First-principles data

Compound & System & Functional & Remark & Result \\
\hline
H-saturated Si(100)-2×1 (two H per dimer, one on each Si) & band of the Hf-N stretch of N bonded to two C and Hf (mixed with the rock of CH3 bonded to N; 2 modes per cell) at the reacting site after the step Si-H* + HfCp(NMe2)3 → Si-Hf(C5H5)(NMe2)2* + HNMe2, 1.2 nm² surface cell & r²SCAN+rVV10 & not checked against measurements; this method's intensities are noisy on Si and Ge, and weak ones by twofold or more; the product may have lower forms & infrared intensity (per cell, field normal to the surface) 0.5 km/mol \\
amorphous SiO2 slab bearing 4.1 OH per square nanometer of surface & band of the rock of CH3 bonded to C (mixed with the skeletal bend at N bonded to two C and Hf; skeletal bend at Hf bonded to three N and O; the 3rd highest in wavenumber of 3 such; one mode per cell) at the reacting site before the step O-H* + O-Hf(NEtMe)3* → (O)2Hf(NEtMe)2* + HNEtMe (earlier: Hf(NEtMe)4 binds at O-H and loses NEtMe as HNEtMe), 1.5 nm² surface cell & DFT (PBEsol) & not checked against measurements; one small patch, and a learned potential made the glass; rough, from few k-points & infrared intensity (per cell, summed over both in-plane directions) 20 km/mol \\
β-Si3N4(0001) with 6.0 NH2 and 6.0 NH per nm² & band of the antisymmetric Mo-F stretch of F bonded to Mo (mixed with the motion of the slab's own bonds; wag of NH2 bonded to Si; one mode per cell) at the reacting site after the step N-H* + MoF6 → N-MoF5* + HF, 1.5 nm² cell & r²SCAN+rVV10 & not checked against measurements; the product may have lower forms; less sure, as it couples to atoms that were held & infrared intensity (per cell, field normal to the surface) 6.1 km/mol \\